{"compound": "initially bare TiN(100), then modified (added F: 2.8 per nm²)", "system": "recoil ejection of TiF from the surface, kick along the outward normal to the group TiF as a whole, which has 5 Ti-N bonds to the surface and whose Ti lies 1.82 Å below the highest atom, 0.71 nm² cell at 0 K", "method": "DFT-r2SCAN", "⟨d(Ti-N)⟩ to the surface before the kick [Å]": 2.17, "length of the group's internal Ti-F bond before the kick [Å]": 1.82, "total Bader charge of the group before recoil [e]": 1.34, "pre-kick Bader charge of the kicked Ti [e]": 2.01, "average Bader charge on the bonded N neighbours prior to recoil [e]": -1.69}